Computed values

HSE06 predicts that a Sr dopant on a La site paired with an interstitial H atom in rhombohedral lanthanum aluminum oxide (in its lowest form at each charge) (remark: rough, as the host's stress is far from linear; the supercell may bias an open shell's anisotropy; depends on the cell's size; not checked against measurements) has a CTL (+1/0) referenced to the valence band edge, cell volume changed hydrostatically by -1.5% of 0.120 eV and a CTL (+1/0) referenced to the valence band edge, cell volume changed hydrostatically by +1.5% of 0.168 eV.

HSE06 predicts that an Ag dopant on a Zn site paired with an In dopant on a Zn site in wurtzite zinc monoxide in P6_3mc (in its lowest form at each charge) (remark: its two charges lie on unlike sites or axes; not checked against measurements) has a CTL (+1/0) referenced to the valence band edge, cell volume changed hydrostatically by -1.5% of 0.777 eV, a CTL (+1/0) referenced to the valence band edge, cell volume changed hydrostatically by +1.5% of 0.773 eV, an ε(+1/0) − E_VBM at -2% biaxial (001) strain of 0.662 eV, an ε(+1/0) − E_VBM at +2% biaxial (001) strain of 0.869 eV, a Fermi level above E_V at which the stable charge state changes between +1 and 0, for the lowest-energy defect orientation at -1% strain under uniaxial stress along [100] of 0.762 eV and a Fermi level above E_V at which the stable charge state changes between +1 and 0, for the lowest-energy defect orientation at +1% strain under uniaxial stress along [100] of 0.802 eV.